DFT results

Task: estimate the HSE06 on r2SCAN geometries result for MgZnO2 (Pmc21) with W on 6.25% of the Mg sites (1.3×10²¹ cm⁻³) (ordered alloy, periodic array of neutral dopants, at the undoped r2SCAN lattice, site symmetry m, no spin-orbit coupling) (remark: not checked against measurements; another form is close in energy, and other methods may prefer it).
Answer: calculated mean energy of the majority-spin W d level in the gap (above the valence band edge) 2.79 eV, calculated bottom of the majority-spin W d level in the gap (above the valence band edge) 2.63 eV, calculated top of the majority-spin W d level in the gap (above the valence band edge) 2.94 eV, filling of the majority-spin W d level in the gap 100 % and share on W of the majority-spin W d level in the gap 66 %